Computed values

1. Rb3CuTiSe4 in No. 13: DFT-r2SCAN enthalpy of formation -1.27 eV atom⁻¹
2. NaGa2Ge2 in No. 139: PBEsol with the coupling to phonons electronic specific heat coefficient γ 5.80 mJ/(mol K²)
3. TlSb(PO4)2 in P-3: DFT-HSE06 calculated direct gap Eg^dir 4.89 eV
4. BaPtIn3 in No. 107: DFT-r2SCAN D_calc 8.32 g/cm^3, energy above the convex hull of competing phases 2 meV/atom, cohesive energy 3.67 eV atom⁻¹, DOS at EF 0.49 per eV per atom
5. NdGdB2O6 in P21/m: a learned potential, at 300 K with vibrations, on a structure that the potential relaxed and DFT didn't mean atomic volume at T = 300 K from a machine-learned force field with lattice vibrations 11.33 Å3/atom
6. rocksaline MgWN2: DFT-r2SCAN D_calc 10.13 g/cm^3, energy above the convex hull of competing phases -198 meV/atom, cohesive energy 5.89 eV atom⁻¹
7. Sc4C3 in I-43d: DFT-HSE06 average volume per atom 13.3 Å3/atom
8. SmThN2Br in No. 156, temperature: 300: Boltzmann equation in r2SCAN isotropic average of the lattice thermal conductivity tensor at 300 K (Boltzmann transport, r2SCAN meta-GGA) 8.40 W/mK, lattice thermal conductivity along the least conductive direction at 300 K (r2SCAN) 2.18 W/mK, lattice thermal conductivity anisotropy κ_max/κ_min at 300 K (r2SCAN) 5.3, mode-averaged phonon linewidth normalized by frequency at 300 K with the r2SCAN meta-GGA 1.2 %, off-diagonal fraction κOD/κL at 300 K (BTE, r2SCAN) 1 %
9. 2H-WSe2 in P63/mmc: r2SCAN+D4 me* 0.53 m₀
10. Zr3V2Si3B in No. 193: a learned potential, which relaxed it where DFT didn't relaxed volume (MLIP only) 15.07 Å3/atom, ML-potential formation energy at its own relaxed geometry -0.781 eV atom⁻¹, energy above the hull after geometry optimization with a machine-learning force field alone 89 meV/atom
11. Cs2SrBr4 in No. 122: DFT-r2SCAN optical permittivity ε_opt 2.98
12. Li8BaPd in No. 225: DFT-r2SCAN magnetic moment 0.00 Bohr magnetons per atom